compound; case; functional; remark; excess s-electron population in the atomic sphere over that of the same atom in the absence of the defect
a-InGaZnO4 (cooling rate 270 K/ps); "Zn atom (with a share of the trapped electrons; neighbours O at 1.97, 2.26, 2.29 and 2.47 Å; nearest metal In at 2.60 Å; 1.82 Å from the defect) at an O vacancy (charge 0; the missing O was bonded to 2 In, 1 Ga and 1 Zn; nearest metals Zn at 1.8 Å, In at 1.9 Å, In at 2.7 Å, Ga at 3.3 Å and Ga at 3.5 Å)"; r²SCAN; "a learned potential made the glass; includes a lasting rearrangement of the glass"; 0.10
amorphous indium gallium zinc oxide with an atomic ratio of In:Ga:Zn = 1:4:1; "In atom (with a share of the trapped electrons; neighbours O at 2.08, 2.16, 2.35 and 2.42 Å; nearest metal Ga at 2.67 Å; 1.68 Å from the defect) at an O vacancy (charge 0; the missing O was bonded to 1 In and 1 Ga; nearest metals Ga at 1.6 Å, In at 1.7 Å, Ga at 2.8 Å, Zn at 3.0 Å and Ga at 3.7 Å)"; r²SCAN; a learned potential made the glass; 0.10
amorphous Ga-Zn oxide (Ga:Zn = 1:5); "Zn atom (with a share of the trapped electrons; neighbours O at 1.95, 1.97 and 2.16 Å; nearest metal Zn at 2.55 Å; 1.59 Å from the defect) at an O vacancy (charge 0; the missing O was bonded to 4 Zn; nearest metals Zn at 1.6 Å, Zn at 1.7 Å, Zn at 1.7 Å, Zn at 1.9 Å and Zn at 3.7 Å)"; r²SCAN; a learned potential made the glass; 0.05
amorphous indium gallium zinc oxide with an atomic ratio of In:Ga:Zn = 3:2:1; "In atom (with a share of the trapped electrons; neighbours O at 2.21, 2.24, 2.27, 2.37, 2.39 and 2.41 Å; nearest metal In at 2.86 Å; 3.55 Å from the defect) at an O vacancy holding one H (charge -1; as H on metal; the missing O was bonded to 2 In and 1 Zn; nearest metals In at 2.0 Å, Zn at 2.3 Å, In at 2.5 Å, Ga at 2.8 Å and Ga at 3.4 Å)"; r²SCAN; "a learned potential made the glass; it may ionize in a larger cell; metals trap two of the electrons, and in HSE06 such forms are almost never as stable as charge +1"; 0.05
amorphous indium gallium zinc oxide with an atomic ratio of In:Ga:Zn = 4:2:3; "In atom (with a share of the trapped electrons; neighbours O at 2.13, 2.13 and 2.26 Å; nearest metal In at 2.81 Å; 1.49 Å from the defect) at an O vacancy (charge 0; the missing O was bonded to 3 In; nearest metals In at 1.5 Å, In at 2.1 Å, In at 2.5 Å, Zn at 2.8 Å and Zn at 3.3 Å)"; r²SCAN; a learned potential made the glass; 0.18
amorphous indium gallium zinc oxide with an atomic ratio of In:Ga:Zn = 2:1:2; "Ga atom (with a share of the trapped electrons; neighbours O at 1.90, 1.93, 1.93 and 2.11 Å; nearest metal Zn at 2.52 Å; 1.67 Å from the defect) at an O vacancy (charge 0; the missing O was bonded to 1 In, 1 Ga and 2 Zn; nearest metals Zn at 1.5 Å, Ga at 1.7 Å, In at 1.9 Å, Zn at 2.6 Å and Zn at 3.6 Å)"; r²SCAN; a learned potential made the glass; 0.05
amorphous indium gallium zinc oxide with an atomic ratio of In:Ga:Zn = 5:1:6; "Ga atom (with a share of the trapped electrons; neighbours O at 1.96, 1.97 and 1.99 Å; nearest metal Zn at 2.54 Å; 1.52 Å from the defect) at an O vacancy (charge 0; the missing O was bonded to 1 In, 1 Ga and 1 Zn; nearest metals Ga at 1.5 Å, Zn at 1.7 Å, In at 2.4 Å, Zn at 3.2 Å and In at 3.7 Å)"; r²SCAN; a learned potential made the glass; 0.14
amorphous indium gallium zinc oxide with an atomic ratio of In:Ga:Zn = 2:1:1; "In atom (with a share of the trapped electrons; neighbours O at 2.14, 2.16 and 2.22 Å; nearest metal In at 2.72 Å; 3.39 Å from the defect) at interstitial H (charge -1; as a hydroxyl; nearest metals Zn at 2.5 Å, Zn at 2.6 Å, Ga at 2.7 Å, In at 2.8 Å and Ga at 3.0 Å)"; r²SCAN; "a learned potential made the glass; the structure isn't a minimum in HSE06; metals trap two of the electrons, and in HSE06 such forms are almost never as stable as charge +1; includes a lasting rearrangement of the glass"; 0.19
amorphous In-Ga-Zn oxide (In:Ga:Zn = 2:1:3); "Ga atom (with a share of the trapped electrons; neighbours O at 1.89, 1.93 and 1.96 Å; nearest metal In at 2.83 Å; 1.55 Å from the defect) at an O vacancy (charge 0; the missing O was bonded to 1 In, 2 Ga and 1 Zn; nearest metals Ga at 1.5 Å, In at 1.9 Å, Zn at 2.0 Å, Ga at 2.4 Å and In at 3.2 Å)"; r²SCAN; a learned potential made the glass; 0.10
amorphous indium gallium zinc oxide with an atomic ratio of In:Ga:Zn = 1:1:2; "Ga atom (with a share of the trapped electrons; neighbours O at 1.88, 1.92 and 1.92 Å; nearest metal Ga at 2.56 Å; 1.55 Å from the defect) at an O vacancy (charge 0; the missing O was bonded to 1 In and 2 Ga; nearest metals Ga at 1.5 Å, Ga at 1.6 Å, In at 2.3 Å, Zn at 3.1 Å and Ga at 3.4 Å)"; r²SCAN; a learned potential made the glass; 0.09
indium zinc oxide (amorphous, 1 In per 3 Zn); "Zn atom (with a share of the trapped electrons; neighbours O at 1.92, 1.99 and 2.13 Å; nearest metal Zn at 2.39 Å; 1.83 Å from the defect) at an O vacancy holding one H (charge -1; as H on metal; the missing O was bonded to 1 In and 3 Zn; nearest metals Zn at 1.5 Å, Zn at 1.7 Å, Zn at 1.8 Å, Zn at 2.6 Å and Zn at 2.9 Å)"; r²SCAN; "a learned potential made the glass; metals trap two of the electrons, and in HSE06 such forms are almost never as stable as charge +1"; 0.05
amorphous indium gallium zinc oxide with an atomic ratio of In:Ga:Zn = 4:1:1; "In atom (with a share of the trapped electrons; neighbours O at 2.14, 2.24, 2.27 and 2.31 Å; nearest metal Zn at 2.80 Å; 2.67 Å from the defect) at interstitial H (charge -1; as a hydroxyl; nearest metals In at 2.3 Å, Zn at 2.4 Å, In at 2.5 Å, Zn at 2.5 Å and In at 2.7 Å)"; r²SCAN; "a learned potential made the glass; it may ionize in a larger cell; metals trap two of the electrons, and in HSE06 such forms are almost never as stable as charge +1"; 0.18
indium zinc oxide (amorphous, 5 In per 1 Zn); "In atom (with a share of the trapped electrons; neighbours O at 2.12, 2.15, 2.22 and 2.23 Å; nearest metal In at 3.11 Å; 2.85 Å from the defect) at interstitial H (charge -1; as a hydroxyl; nearest metals In at 2.6 Å, In at 2.7 Å, In at 2.8 Å, In at 2.9 Å and In at 2.9 Å)"; r²SCAN; "a learned potential made the glass; it may ionize in a larger cell; metals trap two of the electrons, and in HSE06 such forms are almost never as stable as charge +1; includes a lasting rearrangement of the glass"; 0.07
amorphous indium gallium zinc oxide with an atomic ratio of In:Ga:Zn = 1:1:4; "In atom (with a share of the trapped electrons; neighbours O at 2.10, 2.11, 2.13 and 2.25 Å; nearest metal Zn at 2.63 Å; 2.04 Å from the defect) at an O vacancy holding one H (charge -1; as H on metal; the missing O was bonded to 1 In and 3 Zn; nearest metals Zn at 1.6 Å, Zn at 1.8 Å, In at 2.0 Å, Zn at 2.1 Å and Zn at 3.5 Å)"; r²SCAN; "a learned potential made the glass; it may ionize in a larger cell; metals trap two of the electrons, and in HSE06 such forms are almost never as stable as charge +1"; 0.08
amorphous indium gallium zinc oxide with an atomic ratio of In:Ga:Zn = 2:2:1; "In atom (with a share of the trapped electrons; neighbours O at 2.15, 2.21, 2.23, 2.24 and 2.30 Å; nearest metal In at 2.90 Å; 4.12 Å from the defect) at interstitial H (charge -1; as a hydroxyl; nearest metals In at 2.6 Å, In at 2.6 Å, In at 2.7 Å, Ga at 2.8 Å and In at 2.8 Å)"; r²SCAN; "a learned potential made the glass; it may ionize in a larger cell; metals trap two of the electrons, and in HSE06 such forms are almost never as stable as charge +1"; 0.07
amorphous In-Ga-Zn oxide (In:Ga:Zn = 2:3:1); "Ga atom (with a share of the trapped electrons; neighbours O at 1.91, 1.98, 1.98 and 2.03 Å; nearest metal In at 2.83 Å; 3.22 Å from the defect) at interstitial H (charge -1; as a hydroxyl; nearest metals Ga at 2.5 Å, Ga at 2.6 Å, Ga at 2.6 Å, In at 2.9 Å and In at 2.9 Å)"; r²SCAN; "a learned potential made the glass; it may ionize in a larger cell; metals trap two of the electrons, and in HSE06 such forms are almost never as stable as charge +1"; 0.08
amorphous indium gallium zinc oxide with an atomic ratio of In:Ga:Zn = 3:1:2; "In atom (with a share of the trapped electrons; neighbours O at 2.10, 2.19, 2.20 and 2.37 Å; nearest metal In at 2.96 Å; 2.75 Å from the defect) at interstitial H (charge -1; as a hydroxyl; nearest metals In at 2.7 Å, In at 2.8 Å, In at 2.8 Å, Ga at 2.9 Å and Zn at 3.3 Å)"; r²SCAN; "a learned potential made the glass; it may ionize in a larger cell; metals trap two of the electrons, and in HSE06 such forms are almost never as stable as charge +1"; 0.12
indium gallium oxide (amorphous, 1 In per 1 Ga); "In atom (with a share of the trapped electrons; neighbours O at 2.14, 2.16, 2.30, 2.31 and 2.38 Å; nearest metal In at 3.02 Å; 3.11 Å from the defect) at interstitial H (charge -1; as a hydroxyl; nearest metals Ga at 2.4 Å, Ga at 2.4 Å, Ga at 2.6 Å, In at 2.9 Å and In at 3.1 Å)"; r²SCAN; "a learned potential made the glass; it may ionize in a larger cell; metals trap two of the electrons, and in HSE06 such forms are almost never as stable as charge +1; includes a lasting rearrangement of the glass"; 0.06
a-Ga2O3; "Ga atom (with a share of the trapped electrons; neighbours O at 1.89, 1.92 and 2.08 Å; nearest metal Ga at 2.54 Å; 1.28 Å from the defect) at an O vacancy holding one H (charge -1; as H on metal; the missing O was bonded to 3 Ga; nearest metals Ga at 1.3 Å, Ga at 1.6 Å, Ga at 2.6 Å, Ga at 3.5 Å and Ga at 3.5 Å)"; r²SCAN; "a learned potential made the glass; metals trap two of the electrons, and in HSE06 such forms are almost never as stable as charge +1"; 0.13
indium gallium oxide (amorphous, 1 In per 5 Ga); "Ga atom (with a share of the trapped electrons; neighbours O at 1.87, 1.95 and 2.02 Å; nearest metal Ga at 2.56 Å; 1.48 Å from the defect) at an O vacancy (charge 0; the missing O was bonded to 3 Ga; nearest metals Ga at 1.5 Å, Ga at 1.6 Å, Ga at 2.3 Å, In at 3.1 Å and Ga at 3.4 Å)"; r²SCAN; a learned potential made the glass; 0.13
amorphous In-Zn oxide (In:Zn = 1:5); "Zn atom (with a share of the trapped electrons; neighbours O at 1.91, 1.97 and 2.32 Å; nearest metal Zn at 2.48 Å; 4.25 Å from the defect) at interstitial H (charge -1; as a hydroxyl; nearest metals Zn at 2.4 Å, Zn at 2.5 Å, In at 2.6 Å, Zn at 2.7 Å and In at 2.9 Å)"; r²SCAN; "a learned potential made the glass; it may ionize in a larger cell; metals trap two of the electrons, and in HSE06 such forms are almost never as stable as charge +1"; 0.09
amorphous indium gallium zinc oxide with an atomic ratio of In:Ga:Zn = 10:1:1; "In atom (with a share of the trapped electrons; neighbours O at 2.19, 2.23, 2.27, 2.34 and 2.53 Å; nearest metal In at 2.77 Å; 3.47 Å from the defect) at interstitial H (charge -1; as a hydroxyl; nearest metals In at 2.5 Å, In at 2.6 Å, In at 2.8 Å, In at 2.8 Å and Zn at 3.4 Å)"; r²SCAN; "a learned potential made the glass; it may ionize in a larger cell; metals trap two of the electrons, and in HSE06 such forms are almost never as stable as charge +1"; 0.14
gallium zinc oxide (amorphous, 1 Ga per 2 Zn); "Zn atom (with a share of the trapped electrons; neighbours O at 1.98, 2.04 and 2.05 Å; nearest metal Ga at 2.38 Å; 3.55 Å from the defect) at interstitial H (charge -1; as a hydroxyl; nearest metals Zn at 2.4 Å, Ga at 2.5 Å, Zn at 2.5 Å, Zn at 2.5 Å and Ga at 3.0 Å)"; r²SCAN; "a learned potential made the glass; metals trap two of the electrons, and in HSE06 such forms are almost never as stable as charge +1"; 0.15
amorphous In-Ga-Zn oxide (In:Ga:Zn = 5:1:3); "Zn atom (with a share of the trapped electrons; neighbours O at 2.00, 2.05 and 2.46 Å; nearest metal Zn at 2.51 Å; 1.84 Å from the defect) at an O vacancy (charge 0; the missing O was bonded to 2 In and 2 Zn; nearest metals Zn at 1.7 Å, Zn at 1.8 Å, In at 2.4 Å, In at 2.7 Å and Zn at 2.7 Å)"; r²SCAN; a learned potential made the glass; 0.09